Calculated properties

α-quartz SiO2 in P3221, vacancy of O, charge -1, spin 1/2, about C1 symmetry, nucleus: O with 2 Si at 1.61 to 1.63 Å, 4.23 Å from the atom with the most spin by r2SCAN on HSE06 geometries (remark: a lower, rearranged state exists) => electric quadrupole interaction constant eQV_zz/h of O-17 -5.00 MHz, spin-up minus spin-down electron count in the atom's Voronoi cell 0.006 electrons
monoclinic HfO2, Co_{i} defect, charge +1, spin 1, about Ci symmetry, nucleus: O with 1 Co at 2.04 Å and 3 Hf at 2.11 to 2.15 Å, 2.04 Å from the atom with the most spin, mean of 2 alike by r2SCAN on HSE06 geometries => electric quadrupole interaction constant eQV_zz/h of O-17 1.89 MHz, spin-up minus spin-down electron count in the atom's Voronoi cell 0.030 electrons
α-Al2O3, O_{i} defect, charge +1, spin 1/2, about C1 symmetry, nucleus: O with 1 O at 1.33 Å and 1 Al at 1.76 Å, part of the defect and with the most spin by r2SCAN on HSE06 geometries => electric quadrupole interaction constant eQV_zz/h of O-17 15.3 MHz, spin-up minus spin-down electron count in the atom's Voronoi cell 0.508 electrons
InGaZnO4 in P2/m, Zn_{In} defect, Ga and Zn ordered in rows, charge 0, spin 1/2, on the In site with 6 O at a mean 2.19 Å, about C2h symmetry, nucleus: O with 1 Ga at 1.90 Å and 2 In at 2.16 Å, 2.82 Å from the atom with the most spin, mean of 2 alike by r2SCAN on HSE06 geometries => electric quadrupole interaction constant eQV_zz/h of O-17 -2.32 MHz, spin-up minus spin-down electron count in the atom's Voronoi cell -0.002 electrons